First-principles data

formula & space group & system & functional & remark & result \\
\hline
HgZnTe2 & Pmn21 & (100) surface, 6.6 Å film & r2SCAN & - & ionisation energy 5.3 eV \\
InO6V3 & R3, rhombohedral & - & HSE06 & doubtful: it includes the strain energy of another functional's geometry & E_f -2.5 eV atom⁻¹ \\